DFT (PBEsol) predicts that AsFeO<sub>4</sub> [C2, No. 5] has a calculated band-gap energy of 1.38 eV.

r²SCAN+D3(BJ) predicts that hafnium tin selenide (HfSnSe<sub>4</sub>) [P-1, No. 2] (P-1 configuration, 67% heteroatomic pairs) has an a-axis length of 3.824 Å, a length of lattice vector b of 6.711 Å, a unit-cell edge length c of 6.558 Å, a ρ<sub>calc</sub> of 6.425 g cm⁻³ and a mean nearest-neighbor separation of 2.656 Å.

hybrid DFT (HSE06) predicts that BCIn<sub>2</sub>Ni<sub>2</sub>Rh<sub>4</sub> [I4/mmm, No. 139] (remark: doubtful: it includes the strain energy of another functional's geometry) has a formation enthalpy of -0.39 eV/atom.

hybrid DFT (HSE06) gives FeSn<sub>4</sub> intermetallic [P4/mcc, No. 124] an electronic density of states near the Fermi level (within about 0.4 eV) of 0.224 states/eV per atom, an arithmetic mean of the Voigt and Reuss shear moduli of 53.12 GPa, a Hill Young's modulus E<sub>H</sub> of 126.3 GPa, a C<sub>11</sub> of 190.0 GPa, a C<sub>12</sub> of 6.15 GPa and a C<sub>13</sub> of 16.32 GPa.

DFT (PBEsol) gives zirconium vanadium nitride (Zr<sub>3</sub>VN) [C2/m, No. 12] a volume of 17.2 A^3/atom.

hybrid DFT (HSE06) predicts that Ca<sub>4</sub>RhAg<sub>3</sub> intermetallic [R-3m, No. 166] has a formation enthalpy of -0.30 eV/atom.

DFT (LDA) gives BrHILu [P-3m1, No. 164] (P-3m1 configuration, 25% heteroatomic pairs) (remark: doubtful: it includes the strain energy of another functional's geometry) a total energy with respect to the P-3m1 configuration with 10% unlike-atom pairs of 0.193 meV/atom.

hybrid DFT (HSE06) gives AsCaHMn [P4/nmm, No. 129] (under 5 GPa pressure) a net magnetic moment μ of 0.64 Bohr magnetons per atom.

TM gives L12 Co<sub>3</sub>V ((001) in-plane biaxial strain of +2.4%) an electronic density of states near the Fermi level (within about 0.2 eV) of 0.780 states/eV per atom, a ⟨v<sub>F</sub>⟩ of 2.731 10⁵ m/s, an E(ε) − E(0) of 16.69 meV/atom and an avg. in-plane stress (+ = tension) of 9.901 GPa.

DFT (r2SCAN) predicts that ZrNb2VN4 [P2/m] (spins ferromagnetic) has a calculated band-gap energy of 0.00 eV.

HISS predicts that C<sub>5</sub>H<sub>5</sub>BrClN [Pca2<sub>1</sub>, No. 29] (under 1 GPa pressure) has a calculated band-gap energy of 4.55 eV.

PBEsol+SOC predicts that cadmium selenide (CdSe) [P6<sub>3</sub>/mmc, No. 194] has an electronic density of states near the Fermi level (within about 0.2 eV) of 0.051 states/eV per atom.

PET-MAD-S 1.6+D3(BJ) (machine-learned potential) gives Hg<sub>4</sub>Mg<sub>2</sub>SSe<sub>5</sub> [P3m1, No. 156] a formation enthalpy of -0.66 eV/atom.

MACE-MPA-0 (machine-learned potential) gives LaIr3Ni2 [P6/mmm] a bulk elastic modulus of 183 GPa.

hybrid DFT (HSE06) gives CN<sub>2</sub>Nd<sub>2</sub>O<sub>2</sub> [P-3m1, No. 164] a calculated band-gap energy of 4.58 eV.

DFT (r2SCAN) predicts that Sc2Te [P63mc] has an electronic density of states near the Fermi level (within about 0.2 eV) of 1.327 states/eV per atom.

DFT (r2SCAN) gives hafnium nickel silicide (HfNi<sub>3</sub>Si<sub>4</sub>) [Pm, No. 6] an electronic density of states near the Fermi level (within about 0.2 eV) of 0.374 states/eV per atom.

vdW-DF2 gives C<sub>16</sub>H<sub>24</sub>Cl<sub>2</sub>N<sub>2</sub>O<sub>4</sub> [P-1, No. 2] ((001) in-plane biaxial strain of +1%) a calculated smallest direct gap of 1.620 eV.

DFT (r2SCAN) predicts that AlBaFTe<sub>2</sub> [P4/mmm, No. 123] has a ρ<sub>calc</sub> of 5.583 g cm⁻³, a mean nearest-neighbor separation of 2.641 Å, an a-axis length of 5.687 Å, a unit-cell edge length c of 4.033 Å and an average of the 2 shortest interatomic distances from the Al site of 2.016 Å.

BEEF-vdW predicts that potassium uranium copper sulfide (KUCuS<sub>3</sub>) [Cmcm, No. 63] (+1% uniaxial deformation along [001]) has an electronic density of states near the Fermi level (within about 0.4 eV) of 0.641 states/eV per atom, a degree of spin polarisation around E<sub>F</sub> of 99.65 % and a largest atomic spin magnetic moment of 2.061 μB.

BEEF-vdW predicts that Fe<sub>3</sub>Pd<sub>3</sub>Pt<sub>2</sub> intermetallic [Pmmm, No. 47] has an electronic density of states near the Fermi level (within about 0.2 eV) of 0.754 states/eV per atom, a degree of spin polarisation around E<sub>F</sub> of -53.55 % and a largest atomic spin magnetic moment of 3.161 μB.

DFT (r2SCAN) gives platinum tantalum fluoride (PtTaF<sub>6</sub>) [Fm-3m, No. 225] a volume of 20.3 A^3/atom.

hybrid DFT (HSE06) predicts that TaNb<sub>7</sub> intermetallic [Immm, No. 71] (at the lattice parameters of TaMo<sub>7</sub>) has an electronic density of states near the Fermi level (within about 0.2 eV) of 1.073 states/eV per atom.

DFT (r2SCAN) gives N<sub>2</sub>SeTi<sub>2</sub> [P6<sub>3</sub>/mmc, No. 194] an electronic density of states near the Fermi level (within about 0.2 eV) of 0.078 states/eV per atom, an arithmetic mean of the Voigt and Reuss shear moduli of 65.87 GPa, a Hill Young's modulus E<sub>H</sub> of 174.5 GPa, a C<sub>11</sub> of 264.4 GPa, a C<sub>12</sub> of 147.2 GPa and a C<sub>13</sub> of 105.4 GPa.

MS-B86bl gives Co5PdAl6 [Cmmm] a net magnetic moment μ of 0.18 Bohr magnetons per atom.

optB88-vdW gives HfMo<sub>2</sub>Se<sub>4</sub>Te<sub>2</sub> [Cm, No. 8] (remark: doubtful: it includes the strain energy of another functional's geometry) a formation enthalpy of -0.62 eV/atom.

DFT (r2SCAN) predicts that zirconium lead phosphide (Zr<sub>2</sub>PbP) [P6<sub>3</sub>/mmc, No. 194] ((10-10) in-plane biaxial strain of -1.5%) has an E(ε) − E(0) of 2.638 meV/atom and an avg. in-plane stress (+ = tension) of -1.479 GPa.

DFT (PBEsol) gives Rb3MnCl5 [I4/mcm] (remark: doubtful) a harmonic mean of the directional hole effective masses of 4.550 mₑ.

hybrid DFT (HSE06) predicts that Ta<sub>2</sub>Nb<sub>2</sub>Ni<sub>5</sub> intermetallic [Immm, No. 71] has an electronic density of states near the Fermi level (within about 0.2 eV) of 0.613 states/eV per atom.

optB86b-vdW gives tantalum vanadium tin selenide (TaVSn<sub>2</sub>Se<sub>8</sub>) [P-1, No. 2] an electronic density of states near the Fermi level (within about 0.4 eV) of 0.460 states/eV per atom, a degree of spin polarisation around E<sub>F</sub> of 39.10 % and a largest atomic spin magnetic moment of 1.373 μB.

GAM predicts that Ga<sub>2</sub>N<sub>3</sub>P<sub>3</sub>Sb<sub>4</sub> [P3m1, No. 156] has an electronic density of states near the Fermi level (within about 0.4 eV) of 0.369 states/eV per atom.

DFT (PBEsol) gives ScAuHg intermetallic [P4/mmm, No. 123] (at the lattice parameters of ScAuAg) an electronic density of states near the Fermi level (within about 0.2 eV) of 0.446 states/eV per atom.